1. CdSe/GaSb, (110) orientation, at the in-plane lattice constant of GaSb: HSE06 + SOC hole barrier from the first layer into the second -1.47 eV, theoretical first layer's gap 1.39 eV, theoretical second layer's gap 0.593 eV
2. β-(AlₓGa₁₋ₓ)₂O₃ (x = 0.375)/β-(AlₓGa₁₋ₓ)₂O₃ (x = 0.125), (010) orientation, at the in-plane lattice constant of β-Al₁.₂₅In₀.₅Ga₀.₂₅O₃: a dielectric-dependent hybrid + SOC (remark: this method failed a lab check: barrier for holes) hole barrier from the first layer into the second 0.00178 eV
3. Ba₀.₅Sr₀.₅Sn₀.₅Ge₀.₅O₃/BaₓSr₁₋ₓTiO₃ (x = 0.5), (001) orientation, at the in-plane lattice constant of Ba₀.₅Sr₀.₅Sn₀.₅Ge₀.₅O₃: a dielectric-dependent hybrid + SOC hole barrier from the first layer into the second -0.526 eV, theoretical first layer's gap 2.72 eV, theoretical second layer's gap 3.25 eV
4. AlₓGa₁₋ₓAs (x = 0.8125)/Ge, (110) orientation, at the in-plane lattice constant of Ge: HSE06 + SOC hole barrier from the first layer into the second -1.13 eV, theoretical first layer's gap 1.96 eV, theoretical second layer's gap 0.716 eV
5. β-Ga₂O₃/β-AlₓIn₁₋ₓGaO₃ (x = 0.75), (010) orientation, at the in-plane lattice constant of β-Al₀.₅In₀.₅GaO₃: a dielectric-dependent hybrid + SOC (remark: this method failed a lab check: barrier for holes) hole barrier from the first layer into the second 0.0283 eV
6. AgTa0.25Nb0.75O3/BiScO3 on BiScO3(001): a dielectric-dependent hybrid + SOC hole barrier from the first layer into the second 0.0826 eV, theoretical first layer's gap 2.34 eV, theoretical second layer's gap 3.49 eV
7. In₀.₇₅Al₀.₂₅As₀.₃₁₂₅P₀.₁₂₅Sb₀.₅₆₂₅/Hg₀.₃₁₂₅Mg₀.₆₈₇₅Se₀.₁₈₇₅Te₀.₈₁₂₅, (110) orientation, at the in-plane lattice constant of MgSe₀.₁₈₇₅Te₀.₈₁₂₅: HSE06 + SOC hole barrier from the first layer into the second 0.809 eV, theoretical first layer's gap 0.211 eV, theoretical second layer's gap 1.58 eV
8. β-(AlₓGa₁₋ₓ)₂O₃ (x = 0.375)/β-(AlₓGa₁₋ₓ)₂O₃ (x = 0.75), (001) orientation, at the in-plane lattice constant of β-Al₁.₅Ga₀.₅O₃: a dielectric-dependent hybrid + SOC (remark: this method failed a lab check: barrier for holes) hole barrier from the first layer into the second 0.189 eV
9. Ge/AlAs₁₋ₓPₓ (x = 0.375), (110) orientation, at the in-plane lattice constant of Ge: HSE06 + SOC hole barrier from the first layer into the second 1.38 eV, theoretical first layer's gap 0.716 eV, theoretical second layer's gap 1.99 eV
10. AlₓGa₁₋ₓN (x = 0.6875)/AlₓGa₁₋ₓN (x = 0.875), (0001) orientation, at the in-plane lattice constant of Al₀.₆₈₇₅Ga₀.₃₁₂₅N: HSE06 + SOC (remark: this method failed a lab check: barrier for holes) hole barrier from the first layer into the second 0.105 eV
11. β-Ga2O3/β-AlGaO3 on β-AlIn0.25Ga0.75O3(001): a dielectric-dependent hybrid + SOC (remark: this method failed a lab check: barrier for holes) hole barrier from the first layer into the second 0.136 eV
12. InₓAl₁₋ₓN (x = 0.0625)/AlN, (0001) orientation, at the in-plane lattice constant of In₀.₀₆₂₅Al₀.₉₃₇₅N: HSE06 + SOC (remark: this method failed a lab check: barrier for holes) hole barrier from the first layer into the second 0.0444 eV
13. LaGa0.75Lu0.25O3/K0.5Ag0.5TaO3 on BaTiO3(001): a dielectric-dependent hybrid + SOC hole barrier from the first layer into the second -0.0109 eV, theoretical first layer's gap 5.98 eV, theoretical second layer's gap 3.58 eV
14. AlAs₁₋ₓSbₓ (x = 0.4375)/MgS₁₋ₓTeₓ (x = 0.375), (110) orientation, at the in-plane lattice constant of Hg₀.₅Cd₀.₅S: HSE06 + SOC hole barrier from the first layer into the second 1.21 eV, theoretical first layer's gap 1.57 eV, theoretical second layer's gap 2.83 eV
15. GaSb/In₀.₀₆₂₅Al₀.₁₈₇₅Ga₀.₇₅As₀.₃₇₅Sb₀.₆₂₅, (001) orientation, at the in-plane lattice constant of In₀.₅₈Ga₀.₄₂As: HSE06 + SOC hole barrier from the first layer into the second 0.382 eV, theoretical first layer's gap 0.659 eV
16. AlₓGa₁₋ₓN (x = 0.1875)/InₓAl₁₋ₓN (x = 0.375), (0001) orientation, at the in-plane lattice constant of In₀.₁₈₇₅Ga₀.₈₁₂₅N: HSE06 + SOC (remark: this method failed a lab check: barrier for holes) hole barrier from the first layer into the second 0.0218 eV